Simulation summary

Ru4GeSi3 in Pm | r²SCAN (remark: doubtful: it includes the strain energy of another functional's geometry) | formation energy per atom -0.47 eV per atom
VTaNb2N4 in P3m1 | GGA-PBEsol | density of electronic states g(E) within roughly 0.2 eV on either side of the Fermi level 0.138 states/eV per atom
ordered Sn0.5Ge0.5 in P6_3mc | LDA | density ρ 5.731 g cm⁻³ | mean NN distance 2.618 Å | lattice parameter a 4.269 Å | c 7.026 Å | shortest interatomic distance involving Sn 2.618 Å
Hf2NbTi5Si8 in Pmm2, -1.2% biaxial strain in the (010) plane | GGA-PBEsol | average volume per atom 15.1 Å^3/atom
Ni6ScAsP3 in P-6m2, uniaxial strain ∥ [0001]: +2.4%, transverse dimensions constant | GGA-PBEsol | calculated Eg 0.00 eV
LiBS2 in P3m1, uniaxial strain ε = +1% along [0001] | GW (G0W0@PBE) | calculated minimum direct energy gap 2.525 eV
ordered W0.6Mo0.4 in C2/m | GGA-PBE | density of electronic states g(E) within roughly 0.2 eV on either side of the Fermi level 0.521 states/eV per atom
SrLi4Te2Br2 in P4/mmm | GGA-PBE (remark: without LO-TO splitting) | highest optical phonon frequency at Γ 419 cm^-1
MgHgZn2 in Fm-3m, on the lattice of MgAuZn2 | PET-OMat-S (machine-learned potential) (remark: without LO-TO splitting) | highest optical phonon frequency at Γ 240 cm^-1
Al2S3 in R-3c | HSE06@PBE | calculated minimum direct energy gap 3.705 eV; vs observed: Al2S3 (α, P61): band gap 4.1 eV (300 K)
Mg6SeTe5 in P-3m1 | PET-MAD-S 1.6 (machine-learned potential) (remark: without LO-TO splitting) | highest optical phonon frequency at Γ 289 cm^-1
InSc2Y2N5 in C2/m | GGA-PBEsol | average volume per atom 12.7 Å^3/atom
ordered Mg0.5Hg0.25Zn0.25O in P4mm, +1.2% shear deformation between [110] and [001] | GGA-PBE (remark: doubtful) | density of electronic states g(E) within roughly 0.2 eV on either side of the Fermi level 0.034 states/eV per atom
CsGeI2Br in Pmmm, under 2 GPa pressure | GGA-PBE | lattice parameter a 4.289 Å | b 5.414 Å | c 7.947 Å | density ρ 4.853 g cm⁻³ | mean NN distance 3.068 Å | shortest I–neighbor distance in the first coordination shell 2.998 Å
Ni2Ti2HfSi3 in Pm | GGA-PBEsol | lattice parameter a 4.610 Å | b 3.676 Å | c 6.710 Å | density ρ 6.984 g cm⁻³ | mean NN distance 2.371 Å | interaxial angle β in the conventional cell 95.75 deg
Si2GeO6 in C222, +0.75% equibiaxial strain in (001) | rigid-ion Morse (force field) | average volume per atom 15.0 Å^3/atom
alpha-Mg3Sb2, -2% equibiaxial strain in (10-10) | PW91 | strain energy Es 4.843 meV per atom | mean biaxial stress (tension positive) -1.450 GPa
PdCo in R-3m | GGA-PBE | density of electronic states g(E) within roughly 0.2 eV on either side of the Fermi level 1.162 states/eV per atom | average electron speed at the Fermi level 3.388 10⁵ m/s | spin polarization around the Fermi energy -75.74 % | maximum spin magnetic moment on a single atom 1.919 Bohr magnetons; vs observed: PdCo (phase not stated): ordered moment 2 μB (for Co, neutron diffraction)
NbTiS4 in I4_1/a | GGA-PBEsol | formation energy per atom -0.92 eV per atom
HfSiC2 in P3m1 | GGA-PBE | calculated minimum direct energy gap 0.948 eV
VAsO5 in P-1 | PBE+D3(BJ) | lattice parameter a 5.909 Å | b 6.342 Å | c 6.579 Å | density ρ 3.250 g cm⁻³ | mean NN distance 1.677 Å | shortest V–neighbor distance in the first coordination shell 1.563 Å
Ga7As6Sb in I-4m2 | LDA | formation energy per atom -0.29 eV per atom
ordered W0.5Mo0.5N in P6_3/mmc, (0001) biaxial strain, ε∥ = +3%, ε⊥ = 0 | GGA-PBEsol | calculated Eg 0.00 eV
NbWAl6 in P4/mmm, at 4 GPa | r2SCAN+SOC | density of electronic states g(E) within roughly 0.2 eV on either side of the Fermi level 0.384 states/eV per atom
PbZrSrBaO6 in F-43m | GGA-PBEsol | electron effective mass 0.38 m0
Na4SnO4 in P-1, -1% uniaxial strain along [001] | GGA-PBE | electron effective mass 0.38 m0
GaLuO3 in P3m1, -3.6% equibiaxial strain in (0001) | RPBE+D3 | strain energy Es 32.41 meV per atom | mean biaxial stress (tension positive) -11.40 GPa
SnCuAg in I4/mmm, uniaxial strain ε = -1.2% along [110] | LDA | density of electronic states g(E) within roughly 0.2 eV on either side of the Fermi level 0.313 states/eV per atom
chernovite-(Y) (YAsO4), uniaxial strain ∥ [100]: +1.6%, transverse dimensions constant | GGA-PBE | strain energy Es 1.880 meV per atom | applied uniaxial stress (σ > 0 for tension) 3.067 GPa
ordered MoS0.5Se1.5 in Imm2, +2% equibiaxial strain in (010) | r²SCAN | harmonic mean of the directional hole effective masses 0.757 m0
Ga5InTe5Se, isolated sheet | GGA-PBEsol | calculated minimum direct energy gap 1.477 eV
TaReSe4 in P-6m2 | rev-vdW-DF2 | density of electronic states g(E) within roughly 0.2 eV on either side of the Fermi level 0.774 states/eV per atom